Calculated properties

HISS run on regular Si atom (as a self-trapping site) near the interface of SiO2 on Si3N4, site in the amorphous Si3N4 film, 2.4 Å off interface 1, CN = 4 (N) (remark: one site in one model; the glass itself may hold the carrier; the same calculation in HSE06 missed its lab check) finished: (-1/-2) charge transition level above the VBM of amorphous Si3N4 = 4.89 eV
r²SCAN run on N-vacancy defect near the interface of an amorphous Al2O3 film on amorphous Si3N4, site in the amorphous Si3N4 film, 1.8 Å off interface 2, CN = 3 (Si) (remark: one site in one model; a metastable level in HSE06; the glass itself may hold the carrier; the same calculation in HSE06 missed its lab check) finished: (+3/+2) charge transition level above the VBM of amorphous Si3N4 = 0.63 eV